formula & space group & case & theory & remark & result \\
\hline
β-Si$_{3}$N$_{4}$(0001) surface with 6.0 NH$_{2}$ and 6.0 NH groups per nm² & - & etch step (*N)Si(OH)3 + HF(g) → *NH + SiF(OH)3(g) (HF breaking the last Si-N back bond; once the site has reacted with 2 H2O), 1.50 nm² cell & transition-state theory on r2SCAN+rVV10 & this method missed its lab check on barriers; a higher saddle may lie on the way; a lower path may exist & log10 of the rate per vacant site in s⁻¹ for barrier crossing from the gas phase, 1 Torr and 250 °C -1.8; log10 of the rate per vacant site in s⁻¹ for barrier crossing from the gas phase, 1 Torr and 600 °C -0.1; log10 of the first-order rate constant in s⁻¹ for reaction of the adsorbed reactant at 25 °C -10.7; log10 of the first-order rate constant in s⁻¹ for reaction of the adsorbed reactant at 250 °C -0.5; log10 of the first-order rate constant in s⁻¹ for reaction of the adsorbed reactant at 600 °C 4.9 \\
Σ41 (443)[1-10] symmetric tilt grain boundary in fcc Cu & - & - & r²SCAN & a lower structure may exist; may depend on the cell's size & radius of the largest empty sphere, measured to the nearest atom center 1.98 angstrom \\
ZrO$_{2}$, tetragonal, S.G. P42/nmc, 6.25% of cation sites occupied by Ge & - & clamped to the polar phase's (111) plane at -2% biaxial strain, in its own lowest orientation, one quasi-random Zr30Ge2O64 cell & GGA-PBEsol & the same calculation in r2SCAN+rVV10 missed its lab check & mean static dielectric constant at fixed strain 48.1; strain-clamped static relative permittivity normal to the film, c axis at about 55° to the normal 65.1; minimum principal value of the static relative permittivity tensor at fixed strain 19.9; intermediate principal static dielectric constant at constant strain 38.7; ε$_{max}$^S (static, largest principal value) 85.7 \\
SiO$_{2}$ (amorphous) & - & one Ne atom, at one cell's bottleneck, in a ring of 9 Si and 9 O atoms, centred 2.22 Å from the nearest atom of the undisturbed glass, closest contact Ne to O 2.41 Å & PBE0-D3(BJ) on r2SCAN+rVV10 geometries & not checked against measurements; a learned potential made the glass & permeation activation energy E$_{P}$ (maximum along the most favorable pathway through the glass, measured from the free gas) 0.42 eV; activation energy for diffusion, from the most stable site to the top of the easiest path through the glass 0.47 eV \\
gas-phase silylation TiCpCl3 + Si2H6 → Ti(SiH3)CpCl2 + SiH3Cl & - & - & PBE0-D3(BJ)//ωB97X-D3(BJ) & not checked against measurements & Δ$_{r}$H(298 K) 51.0 kJ/mol \\
Sc–Tc pair (neutral atoms, isolated) & - & lowest electronic state found, classical scattering by the repulsive part of the potential, Tc striking Sc at rest, by laboratory energy & scalar-relativistic r2SCAN & not checked against measurements & S$_{n}$(E = 318 eV) 500 eV Å²; S$_{n}$(E = 953 eV) 973 eV Å²; S$_{n}$(E = 3178 eV) 1810 eV Å²; S$_{n}$(E = 9534 eV) 2720 eV Å² \\
dissociation of adsorbed CHCHCCHCHC into adsorbed CCHCHCCHC and H on Ni(111) & - & - & r2SCAN+rVV10//rev-vdW-DF2 & not checked against measurements & energy of reaction with all species adsorbed separately 0.11 eV \\
O-doped wurtzite AlN with O on 12.5% of anion sites and charge-compensating vacancies on 4.17% of cation sites & - & stress-free, Al46N42O6 cell & HSE & the same calculation in r2SCAN+rVV10 missed its lab check & optical dielectric constant normal to the c-axis 3.91; optical dielectric constant along the c-axis 4.07 \\
missing O atom with Cl added, near the boundary of amorphous Al$_{2}$O$_{3}$ on amorphous InGaZnO$_{4}$ & - & 2.4 Å into the amorphous InGaZnO4 from interface 1 & HISS & one site in one model; a nearby site is lower; a lower state of another sort isn't counted; a lower structure may be missing; not checked against measurements & chlorine binding energy (positive when bound, relative to the free atom) for E$_{F}$ at the top of the valence band of amorphous InGaZnO$_{4}$ 0.57 eV; energy released on binding a free Cl atom, with the Fermi level at mid-gap of amorphous InGaZnO$_{4}$ 2.35 eV \\
Cl–Mn pair (neutral atoms, isolated) & - & lowest electronic state found, head-on collision, by centre-of-mass energy & scalar-relativistic PBE0 & not checked against measurements & turning-point distance for a collision energy of 1 eV 1.627 angstrom; turning-point distance for a collision energy of 3 eV 1.551 angstrom; turning-point distance for a collision energy of 10 eV 1.391 angstrom; turning-point distance for a collision energy of 30 eV 1.175 angstrom; turning-point distance for a collision energy of 100 eV 0.903 angstrom; turning-point distance for a collision energy of 300 eV 0.695 angstrom \\
gas-phase dissociative ionization e⁻ + SiH2(NEt2) → SiH2 + NEt2⁺ (rearranged) + 2 e⁻ & - & - & ωB97M-V//ωB97X-D3(BJ) & not checked against measurements & thermochemical threshold E$_{th}$(0 K) 7.90 eV \\
Al$_{0.5}$Ga$_{0.5}$N/GaN(0001) with the Al$_{0.5}$Ga$_{0.5}$N coherently strained to the substrate & - & N atom (bonded to 2 Al at 1.91 Å and 2 Ga at 1.97 Å; 1.0 Å into the Al0.5Ga0.5N from the interface at the Ga face (0001) of GaN) in a stack & PBEsol ΔSCF on HSE06 geometries & atoms' shifts narrowly missed their lab check; one small model of the interface; the alloy is an ordered stand-in; includes this model's interface dipole & E$_{B}$ − ⟨E$_{B}$⟩ for N 1s (average taken inside the GaN) -0.01 eV; initial-state contribution to the N 1s core-level shift relative to the mean line inside the GaN -0.24 eV; screening contribution to the N 1s binding energy shift relative to the average in the GaN interior 0.23 eV \\
amorphous In-Ga-Zn oxide (In:Ga:Zn = 4:2:3) & - & O atom (bonded to 1 Ga and 2 Zn; to 1 In, 1 Ga and 1 Zn without the defect; 1.48 Å from the defect) at interstitial H (charge -1; as a hydroxyl; nearest metals Zn at 2.4 Å, Zn at 2.6 Å, Ga at 2.7 Å, In at 2.8 Å and In at 2.8 Å) & r²SCAN & such values missed their lab check; a learned potential made the glass; metals trap two of the electrons, and in HSE06 such forms are almost never as stable as charge +1 & nuclear quadrupole coupling constant C_Q of ¹⁷O 3.90 MHz; asymmetry parameter η of the electric field gradient tensor 0.50 \\
hydrogen-covered 2×1 silicon (001) surface & - & band of the antisymmetric B-H stretch of BH2 bonded to two Si (one mode per cell) at the reacting site after the step BH3(g) + H* → BH2* + H2(g) (at a surface Si atom), 2.4 nm² cell & GGA-PBEsol & not checked against measurements; the product may have lower forms; rough, from few k-points & I$_{IR}$ per cell (in-plane, x + y) 55 km/mol \\
O(2×2)/Ru(0001) surface with hcp-site O at 1/4 ML coverage & - & surface Ru atom (bonded to O and 9 Ru, and to C of the adsorbate; 1.0 Å below the adsorbate-free surface's top heavy atom; one of 2 alike) beside intact adsorbed RuCpEt(CO)2, coverage 0.99 per nm² & r2SCAN+rVV10 & at best metastable, as a reacted form is lower & r(Ru-O) 2.04 angstrom; shortest Ru–Ru bond length 2.65 angstrom; max. Ru-Ru bond distance 2.83 angstrom; length of the Ru-C bond to the adsorbed species 2.20 angstrom \\
O vacancy near the interface in HfO$_{2}$/SiO$_{2}$/Si(110) & - & 4.8 Å into the amorphous HfO2 from interface 2, the first interface of SiO2 with HfO2, at a site bonded to 3 Hf & HSE & one site in one model; one charge is only metastable; this method missed its lab check & energy of the +1/0 charge transition level above the valence-band maximum of silicon 1.25 eV; energy from the +1/0 defect level up to the conduction band minimum of silicon -0.12 eV; (+1/0) charge transition level above the VBM of amorphous SiO$_{2}$ 4.96 eV; (+1/0) charge transition level below the CBM of amorphous SiO$_{2}$ 2.51 eV; (+1/0) charge transition level above the VBM of amorphous HfO$_{2}$ 3.95 eV; (+1/0) charge transition level below the CBM of amorphous HfO$_{2}$ 1.60 eV \\
ZrB$_{2}$ & P6/mmm & H at a vacancy trap on the Zr sublattice, H next to 1 B & r²SCAN & rough, from a coarse k-mesh & V$_{rel}$ -3.2 Å^3 \\
aqueous cleavage of the Si-O bond of Si(OCH3)2(CH2OC(O)(CH2CH2CH3))-OCH3 by acid hydrolysis with H3O⁺ & - & 3 further explicit waters, etchant at 1 mol/L, associative path & PBE0-D3(BJ)/SMD//B3LYP-D4 & this method missed its lab check; probably too high, as the hydronium must stay beside the bond & relative Gibbs energy of the pre-reactive complex (25 °C, separated reactants as zero) 16.1 kJ/mol; Gibbs energy of activation for TS1 measured from the separated reactants (Si-O formation and H transfer, 25 °C) 64.7 kJ/mol; Gibbs free energy at 25 °C of adduct intermediate Int1 referenced to the infinitely separated reactants 62.7 kJ/mol; G(INT2, adduct) − G(separated reactants) at 25 °C 62.1 kJ/mol; Gibbs free energy ΔG at 25 °C of the second transition state, in which the Si–O bond breaks and H is transferred, referenced to infinitely separated reactants 69.8 kJ/mol; Gibbs free energy change from the separated reactants to the product complex at 25 °C 23.8 kJ/mol \\
(001)-oriented TiO$_{2}$/ZrO$_{2}$ superlattice in the rutile structure & - & 3 and 3 cation planes in turn, stress-free, space group Amm2, the ideal rutile cell's axes a ≤ b, single domain at 0 K and fixed strain & r2SCAN+rVV10 with PBEsol's Born charges and ε∞ & this method missed its lab check; the cell is polar, so this may be a frozen ferroelectric's response; undoped rutile TiO2 comes out much too soft & lowest principal static dielectric constant 48.1; middle principal value of the diagonalised static permittivity tensor 78.5; ε$_{static}$ (largest eigenvalue) 550 \\
gaseous tris(acetylacetonato)gallium (Ga(acac)3) & - & Ga atom (bonded to 6 O), isolated molecule & RPBE ΔSCF on r2SCAN+rVV10 geometries & its lab check passed, but lacked some of these elements & Ga 2p3/2 CLS (ref. Ga bound to 3 C in GaMe3 gas) -0.66 eV \\
Ti2AlN & P63/mmc & W migration by the vacancy mechanism, on Al's site, paired with a vacancy of Al & PBEsol on r2SCAN geometries & not checked against measurements; activation energies built on it missed their lab check & barrier to migration parallel to the (001) plane 1.04 eV; highest saddle-point energy for solute jumps, relative to the most stable solute–vacancy pair 1.04 eV \\
reaction Ni(Cp)* → Ni(cyclo[CCHCHCHCH])* + H* on Al/Ni-terminated NiAl(110) precovered with 1.8 Ni(Cp) per nm² & - & 1.64 nm² cell & r2SCAN+rVV10//rev-vdW-DF2 & the same calculation in rev-vdW-DF2 missed its lab check on clean surfaces' barriers & E$_{a}$ from the adsorbed reactant 1.81 eV; reverse activation energy relative to the separately adsorbed products 1.09 eV \\
the gas-phase dissociative electron attachment e⁻ + CF2CFCF2 → CF2CFCF⁻ + F & - & parent molecule: pentafluoroallyl radical & ωB97M-V//ωB97X-D3(BJ) & not checked against measurements & thermochemical threshold E$_{th}$(0 K) 2.84 eV \\
atomic H adsorbed on hydroxylated β-Ga2O3(010), with 5.8 terminal OH and 5.8 bridging OH per nm² & - & coverage 0.73 per nm² & RPBE-D3//r2SCAN+rVV10 & not checked against measurements; a self-trapped state could be lower; the gap nearly closes, so it's sensitive to the cell and method & E$_{slab}$+ads − E$_{slab}$ − E$_{ads}$,free -1.64 eV; adsorption energy E$_{ads}$, with ½ E(H$_{2}$) as the adsorbate reference 0.65 eV \\